DFT results

Task: estimate the MACE-MPA-0+D3(BJ) (machine-learned potential) result for CClF₃ (space group Cmc2₁) (remark: doubtful: it relaxed to a cell whose proportions differ from the given one's by over 8%).
Answer: lowest optical phonon at the zone centre (negative if imaginary) 35.73 cm⁻¹

Q: What does DFT-PBEsol give for Al₂SrS₄ (space group Cccm)?
A: The lowest optical phonon at the zone centre (negative if imaginary) is 58.67 cm⁻¹, the mean lattice thermal conductivity at 300 K is 3.873 W/(m K) and the mean lattice thermal conductivity at 300 K with a single isotope of each element is 3.897 W/(m K).

Task: estimate the DFT-r2SCAN result for SnSi3 (space group Pmn21).
Answer: lowest optical phonon at the zone centre (negative if imaginary) 69.44 cm⁻¹, mean lattice thermal conductivity at 300 K 41.13 W/(m K) and mean lattice thermal conductivity at 300 K with a single isotope of each element 45.51 W/(m K)

Q: What does DFT-PBEsol give for GaTa₄C₂As (space group P6̄m2)?
A: The lowest optical phonon at the zone centre (negative if imaginary) is 76.38 cm⁻¹, the resistivity from phonons at 300 K (in the basal plane) is 13.22 μΩ cm, the resistivity from phonons at 300 K (along c) is 60.93 μΩ cm, the electron-phonon coupling constant λ is 0.348 and the electrons' mean free path at 300 K is 8.600 nm.

Task: estimate the DFT-PBEsol result for CrNb₃C₄ (space group Pm3̄m) (-1% biaxial strain in the (001) plane).
Answer: lowest optical phonon at the zone centre (negative if imaginary) 171.5 cm⁻¹

Q: What does DFT-HSE06 give for ZrTiPd (space group P4/nmm)?
A: The lowest optical phonon at the zone centre (negative if imaginary) is 81.20 cm⁻¹.

Task: estimate the DFT-PBEsol result for AuLaSi (space group P6₃/mmc).
Answer: lowest optical phonon at the zone centre (negative if imaginary) -48.41 cm⁻¹

Q: What does HSE03 give for ordered Hf₀.₅Zr₀.₅GeO₄ (space group Cm)?
A: The lowest optical phonon at the zone centre (negative if imaginary) is 92.25 cm⁻¹.

Task: estimate the DFT-r2SCAN result for Fe₄Nb (space group I4/mmm).
Answer: lowest optical phonon at the zone centre (negative if imaginary) 132.4 cm⁻¹

Task: estimate the DFT-r2SCAN result for Mg2Zn3S5 (space group I-4m2).
Answer: lowest optical phonon at the zone centre (negative if imaginary) 60.32 cm⁻¹, mean electronic relative permittivity 4.697, long-wavelength refractive index (mean over directions) 2.167 and birefringence (extraordinary less ordinary index) -0.032

Task: estimate the DFT-r2SCAN result for ordered Cd₀.₇₅Zn₀.₂₅Se₀.₆₂₅Te₀.₃₇₅ (space group P3m1).
Answer: lowest optical phonon at the zone centre (negative if imaginary) 16.15 cm⁻¹

Q: What does CAM-B3LYP give for CdAlSbSe (space group R3m)?
A: The lowest optical phonon at the zone centre (negative if imaginary) is 51.87 cm⁻¹.

Task: estimate the PET-MAD-S 1.6 (machine-learned potential) result for Pt₃SrSi₂ (space group P6/mmm) (on the lattice of SrPt3Ga2).
Answer: lowest optical phonon at the zone centre (negative if imaginary) -27.00 cm⁻¹

Task: estimate the rVV10 result for HfSSe (space group P3m1).
Answer: lowest optical phonon at the zone centre (negative if imaginary) 18.69 cm⁻¹

Task: estimate the PET-MAD-S 1.6 (machine-learned potential) result for AlYLaMg (space group F4̄3m).
Answer: lowest optical phonon at the zone centre (negative if imaginary) 123.0 cm⁻¹

Q: What does PET-OMat-S (machine-learned potential) give for YGd₃O (space group Pm3̄m) (at 0.5 GPa)?
A: The lowest optical phonon at the zone centre (negative if imaginary) is 95.41 cm⁻¹.